Simulation summary

PBEsol ΔSCF on r2SCAN+rVV10 geometries gives a surface Hf atom (bonded to 6 O, and to N of the adsorbate; 1.9 Å below the adsorbate-free surface's top heavy atom) beside intact adsorbed pyridine on hydroxyl-terminated monoclinic HfO2 (-111) (terminal OH: 2.3 nm⁻², bridging OH: 2.3 nm⁻², H2O: 2.3 nm⁻²) (adsorbed at an areal density of 0.76/nm²) (remark: its lab check passed, but had no case like this; its calibration, in a metal, may not carry over; less sure for a transition metal in a compound) a Hf 4f7/2 binding energy (referenced to the vacuum level of the adsorbate-free surface, calibrated to one measured line) of 20.71 eV.